cubic U4Re7Si6 [Im-3m, No. 229], neutral native Si interstitial, 34-atom cell, chemical potentials of the pure elements
functional: PBEsol
defect formation enthalpy ΔH_f: 3.30 eV

(100) tetragonal NaAlI4 surface [I-4, No. 82], 14.3 Å thin film
functional: PET-OMAD-S (machine-learned potential)
specific surface energy: 0.01 J/m2